Simulation summary

| formula | system | method | remark | wavenumber of the stiffest harmonic H mode [cm^-1] | Bader charge of the hydrogen atom [e] |
|---|---|---|---|---|---|
| an O vacancy holding one H in amorphous Ga-Sn oxide (Ga:Sn = 1:1) | charge -1, with H bonded to Ga at 1.60 Å, Sn at 2.19 Å, and 2.54 Å from the nearest O | r²SCAN | a learned potential made the glass; this method's wavenumbers just missed their lab check | 1713 | -0.42 |
| H_i in a-In-Sn-O (In:Sn = 5:1) | charge -1, with H bonded to In at 1.83 Å, In at 2.03 Å, and 2.29 Å from the nearest O | r²SCAN | a learned potential made the glass; this method's wavenumbers just missed their lab check | 1459 | -0.41 |
| V_O+H complex in a-InWO with In:W = 5:1 | charge +1, with H bonded to In at 1.80 Å, In at 2.31 Å, and 2.46 Å from the nearest O | r²SCAN | a learned potential made the glass; this method's wavenumbers just missed their lab check | 1480 | -0.45 |
| H_i in a-In-Ta-O (In:Ta = 5:1) | charge -1, with H bonded to In at 1.70 Å, In at 2.26 Å, and 2.50 Å from the nearest O | r²SCAN | a learned potential made the glass; this method's wavenumbers just missed their lab check | 1830 | -0.35 |
| V_O+H complex in a-InLaO with In:La = 5:1 | charge +1, with H bonded to In at 1.92 Å, In at 2.39 Å, La at 2.76 Å, and 2.81 Å from the nearest O | r²SCAN | a learned potential made the glass; this method's wavenumbers just missed their lab check | 1223 | -0.53 |
| V_O+H complex in a-SnZnO with Sn:Zn = 2:1 | charge +1, with H bonded to Zn at 1.63 Å, Zn at 1.71 Å, and 2.75 Å from the nearest O | r²SCAN | a learned potential made the glass; this method's wavenumbers just missed their lab check | 1702 | -0.43 |
| hydrogen interstitial in a-SnO₂ | charge -1, with H bonded to Sn at 1.72 Å, and 2.12 Å from the nearest O | r²SCAN | a learned potential made the glass; this method's wavenumbers just missed their lab check | 1849 | -0.32 |
| interstitial H in amorphous In-Ga-Mg oxide (In:Ga:Mg = 1:1:1) | charge -1, with H bonded to In at 1.80 Å, Mg at 2.03 Å, and 2.57 Å from the nearest O | r²SCAN | a learned potential made the glass; this method's wavenumbers just missed their lab check | 1528 | -0.51 |
| an O vacancy holding one H in amorphous In-W oxide (In:W = 14:1) | charge -1, with H bonded to In at 1.80 Å, In at 1.86 Å, In at 2.44 Å, and 2.37 Å from the nearest O | r²SCAN | a learned potential made the glass; this method's wavenumbers just missed their lab check | 1736 | -0.43 |
| an O vacancy holding one H in amorphous In-Ti oxide (In:Ti = 5:1) | charge -1, with H bonded to Ti at 2.07 Å, In at 2.15 Å, In at 2.39 Å, and 2.46 Å from the nearest O | r²SCAN | a learned potential made the glass; this method's wavenumbers just missed their lab check | 1064 | -0.56 |
| V_O+H complex in a-InAlO with In:Al = 2:1 | charge +1, with H bonded to In at 1.78 Å, and 2.61 Å from the nearest O | r²SCAN | a learned potential made the glass; this method's wavenumbers just missed their lab check | 1508 | -0.43 |
| H_i in a-In-Si-O (In:Si = 14:1) | charge -1, with H bonded to In at 1.84 Å, In at 1.97 Å, and 2.55 Å from the nearest O | r²SCAN | a learned potential made the glass; this method's wavenumbers just missed their lab check | 1440 | -0.45 |